PBE predicts that ScTi2N3 in Immm has an average volume per atom of 10.1 Å³ per atom.

PBE gives the (100) surface of PbMgO2 in P4/nmm (9.6 Å film) a computed smallest direct gap of 1.385 eV.

PBEsol predicts that the (1 0 0) facet of SnSi₂Ge₃ in I4̄m2 (d_slab = 4.0 Å, hydrogen termination) has a computed E_gap of 1.39 eV.

revPBE+D3(BJ) predicts that the (112̄0) facet of Ga₂NAs in R3m (7.3-Å-thick slab) has a conduction band minimum below the vacuum level of 4.31 eV.

rVV10 gives a sheet of PbCdTe2 in P63mc (3 layers) an energy of cleavage of 1.10 J m⁻².

rVV10 gives SiP (silicon phosphide) in C2/m a mean interlayer spacing ⟨d⟩ of 6.773 Å.

PBE gives a neutral Te antisite on the In site (Te_In) in AgInTe₂ (silver indium telluride) in I4̄2d (relative to the pure elements, supercell of 32 atoms) (remark: doubtful) a formation energy E_f of 2.15 eV.

LAK predicts that Ti2WSi3Ge3 in C2 has a computed E_gap of 0.00 eV.

LDA gives a sheet of FeSe in P4/nmm (1 layer) (remark: doubtful: it includes the strain energy of another functional's geometry) a ΔEf of -0.31 eV/atom.

PBEsol predicts that the (112̄0) facet of α-titanium in P6₃/mmc (5.9-Å-thick slab) (remark: doubtful: it includes the strain energy of another functional's geometry) has a γ_surf of 2.24 J m⁻². Measurements on Ti (P63/mmc) find a mean surface energy of 1.7 J/m².

LAK gives a substitutional N impurity at the C site (N_C) in ordered Si₁.₅Ge₀.₅C in I4̄m2 (10% N doping) an average DOS within approximately ±0.4 eV of the Fermi level of 0.210 states/eV per atom.

PBE predicts that a substitutional P impurity at the Ge site (P_Ge) in ordered Sn₀.₁₂₅Ge₀.₁₂₅Si₀.₇₅ in P4̄2m (1 out of 4) has a substitutional energy of 0.35 eV.

HSE06 predicts that a substitutional Ga impurity at the Ge site (Ga_Ge) in ordered Ge₁.₅Si₁.₅N₄ in R3 (1 out of 6) has a computed largest Eg near the Fermi energy of 4.130 eV, a computed occupied-unoccupied gap of 0.000 eV, a total spin moment per cell of 1 μ_B and a largest local magnetic moment (spin contribution) of 0.175 μ_B.

PBEsol predicts that YSc2Al2N5 in C2/m has an average volume per atom of 10.9 Å³ per atom.

LDA gives TiSiO4 in C2 a computed E_gap of 3.48 eV.

PBE predicts that a substitutional Sr impurity at the Y site (Sr_Y) in LaYTa₂O₈ in C2 (1 out of 4) has a computed largest Eg near the Fermi energy of 4.208 eV and a computed occupied-unoccupied gap of 0.000 eV.

PBE+D3(BJ) predicts that a sheet of ZrTiSe4 in P2/m (3 layers) has a Fermi-level density of states of 0.162 states/eV per atom.

vdW-DF-cx predicts that HfSnS₄ in C2/m has an average volume per atom of 22.4 Å³ per atom.

PBE+U gives CuZnO₂ in P3m1 an average DOS within approximately ±0.4 eV of the Fermi level of 0.571 states/eV per atom.

PW91 predicts that Ga2Al3P3As2 in Imm2 has a computed E_gap of 1.53 eV.

PBE predicts that the (112̄0) facet of CuPt-ordered In₀.₅Al₀.₅P in R3m (6.1-Å-thick slab) has a conduction band minimum below the vacuum level of 4.79 eV.

r2SCAN gives a neutral Al antisite on the P site (Al_P) (next to 2 Al and 2 Ga) in GaAl₅AsP₅ in Pmm2 (relative to the pure elements, supercell of 24 atoms) (remark: doubtful: it includes the strain energy of another functional's geometry) a formation energy E_f of 3.87 eV.

r2SCAN+D3(BJ) gives a substitutional Si impurity at the P site (Si_P) (8-fold site) in Sr₃P₄ in Cc (1 out of 16) a total spin moment per cell of 1 μ_B and a largest local magnetic moment (spin contribution) of 0.121 μ_B.

r2SCAN gives the (001) surface of NiFe in Pmma (12.9 Å film) a work function of 4.60 eV.

LDA predicts that a neutral W vacancy (V_W) in WB (tungsten monoboride) in C2/c (32-atom supercell) has a mean outward displacement of first-shell atoms from the defect site of -0.064 Å and a max. displacement of host atoms of 0.116 Å.

LDA gives In₂PO₅ in P1̄ a ΔEf of -2.16 eV/atom.

r2SCAN gives the (1 0 0) facet of Y₂AlSi₂ in Immm (6.1-Å-thick slab) (remark: doubtful: it includes the strain energy of another functional's geometry) a γ_surf of 1.50 J m⁻².

r2SCAN predicts that ZrInN₂ in P4/mmm has an average volume per atom of 12.6 Å³ per atom.

optB86b-vdW predicts that a (001)-oriented slab of Cd (cadmium metal) (approximately 11 Å thick) has a work function of 4.28 eV.

rev-vdW-DF2 predicts that BiI3-type vanadium(III) bromide has a net magnetic moment μ of 0.50 μB/atom.

PBE predicts that a substitutional Fe impurity at the Ti site (Fe_Ti) in BaTiO₃ (BTO) in Amm2 (1 out of 6) has a substitutional energy of 6.34 eV.

LDA predicts that NiCuAl3 in P3m1 has an average DOS within approximately ±0.2 eV of the Fermi level of 0.198 states/eV per atom.